Within rev-vdW-DF2, O3 coadsorbed with EtCp on Ir(111) (EtCp preadsorbed at 1.2 nm⁻²) (lateral cell area: 1.61 nm²) (remark: an adsorbed state may be short-lived; it may split as it lands) is found to have a net adsorbate charge (Bader partitioning of the electron density) of -0.91 e, a ΔΦ (after minus before adsorption) of 0.21 eV and a maximum harmonic vibrational wavenumber of the adsorbate of 741 1/cm. Within rev-vdW-DF2, CCHCHCCHC(ads) on RuAl(110) with Al/Ru termination is found to have a net adsorbate charge (Bader partitioning of the electron density) of -2.29 e, a ΔΦ upon adsorption (1 adsorbate per 1.01 nm²) of -0.47 eV and a maximum harmonic vibrational wavenumber of the adsorbate of 3050 1/cm.